Q: What does CCSD(T)//ωB97X-D3(BJ) give for the gas-phase dissociative ionization e⁻ + InH(NMe2)2 → InH(NMe2) + NMe2⁺ (rearranged) + 2 e⁻ (remark: not checked against measurements)?
A: The thermodynamic threshold (T = 0 K) is 8.32 eV.